DFT results

TlYSeTe (P-6m2, hexagonal), (11-20)-oriented surface, 4.2 Å thin film / DFT-HSE06 / electron affinity 2.93 eV
tetragonal NbCeO4, (001)-oriented surface, 5.6 Å thin film / TASK / electron affinity 2.55 eV
MnCaCsCl6 (C2, monoclinic), (100)-oriented surface, 10.4 Å thin film / DFT-r2SCAN / electron affinity 6.24 eV
AcFBrI, neutral actinium-site vacancy in a sheet, 36-atom supercell / DFT-r2SCAN (remark: doubtful) / electron affinity 6.00 eV
thortveitite-type Sc2Ge2O7, (110)-oriented surface, 15.4 Å thin film / r2SCAN+D3(BJ)-ATM / electron affinity 2.90 eV
AgGaOS (P21/c), (001) surface, 8.7 Å film / DFT (LDA) / electron affinity 4.75 eV
anti-CdCl2-type Cs2O (R-3m), (11-20) surface, 10.3 Å film / DFT-r2SCAN / electron affinity 1.07 eV [lab value: Cs2O (R-3m): electron affinity 0.6 eV (approximate)]
Cu2HfS3 (P21/m), (100) surface, 6.0 Å film / HSE12s+SOC / electron affinity 3.81 eV
VMgO3 (Cmcm, orthorhombic), (010)-oriented surface, 10.1 Å thin film / DFT (LDA) / electron affinity 3.92 eV
Cd2HgSe2Te (Cm), (010) surface, 8.8 Å film / DFT-r2SCAN / electron affinity 4.27 eV
Mg2Si3O8 (C2/m, monoclinic), (110)-oriented surface, 9.4 Å thin film / DFT-PBEsol / electron affinity 3.04 eV
MoWS4 (Cmm2, orthorhombic), isolated sheet, 4 monolayers / HSEsol / electron affinity 4.13 eV
CsNaMgO2 (C2/c), (110) surface, 10.0 Å film / DFT (LDA) / electron affinity 1.06 eV
AlGa2N3 (C2221, orthorhombic), (110)-oriented surface, 8.5 Å thin film / DFT (LDA) / electron affinity 5.91 eV
CaTiF6, (001) film, about 8 Å thick, with Br for the outermost F / DFT-HSE06 / electron affinity 4.40 eV
Ga3InSe4 (Cm, monoclinic), isolated sheet, 2 monolayers / HISS (remark: doubtful) / electron affinity 3.88 eV
TiSrO3 (R-3, rhombohedral), (11-20)-oriented surface, 5.4 Å thin film / DFT-PBEsol / electron affinity 2.39 eV [lab value: TiSrO3 (Pm-3m): electron affinity 3.9 eV]
MgCdTe2 (Cm), (010) surface, 9.2 Å film / DFT-PBEsol / electron affinity 3.64 eV
ThFr2I6 (P-3m1, trigonal), (0001)-oriented surface, 13.7 Å thin film / DFT-r2SCAN / electron affinity 2.61 eV
Sn4CdTe5 (I4, tetragonal), (110)-oriented surface, 7.0 Å thin film / DFT-HSE06 / electron affinity 3.62 eV
Hf2SSe3, isolated sheet / DFT-r2SCAN / electron affinity 4.97 eV
Sn2Pb2S3Se (P4mm, tetragonal), (110)-oriented surface, 8.8 Å thin film / HISS+SOC / electron affinity 3.62 eV
AuCsF6 (R-3, rhombohedral), (11-20)-oriented surface, 8.0 Å thin film / r2SCAN+SOC / electron affinity 6.18 eV
CuLaCaTe3 (P21/m, monoclinic), (010)-oriented surface, 8.6 Å thin film / DFT (LDA) / electron affinity 3.60 eV